{"compound": "CuAuPt2", "space_group": "R-3m", "system": "(10-10)-oriented surface, thickness t = 8.0 Å", "method": "DFT-PBEsol", "average DOS within approximately ±0.2 eV of the Fermi level [states/eV per atom]": 0.832}
{"compound": "Ge9C", "system": "(010) film, about 8 Å thick, with Si for the outermost Ge", "method": "MS-PBEl", "EA [eV]": 4.60}
{"compound": "Al6N2P3As", "space_group": "Cm", "system": "Vac_P^0 (site 2 of 3), relative to the pure elements, supercell of 36 atoms", "method": "DFT-PBEsol", "E_f [eV]": 2.89}
{"compound": "Sb6SeTe8", "space_group": "C2/m", "method": "HSE06+D3", "average volume per atom [Å^3/atom]": 31.6}